| compound | system | functional | remark | net Rh deposition per ALD cycle at 200 °C [atoms/nm²] |
|---|---|---|---|---|
| thermal ALD of rhodium on Rh(111) with Rh(N,N'-dimethylacetamidinate)(CO)2 followed by SiH4 | doses: 10 Pa for 2 s then 100 Pa for 10 s, with 5 s purges, Me-amd: N,N'-dimethylacetamidinate | a mean-field microkinetic model on rev-vdW-DF2 (worse than guessing on published processes) | this model missed its lab check; the model has no sink for the precursor's carbon, so any that stays limits growth; no growth of Rh, with solid Si favoured; that may be false, as this functional puts deposition too far uphill | 0.0063 |